Simulation summary

| formula | symmetry | system | functional | mean strain normal to the load axis [%] |
|---|---|---|---|---|
| trigonal Mo2WTaN4 | No. 156 | under uniaxial strain of -1.5% in the [0001] direction | DFT-PBEsol | 0.384 |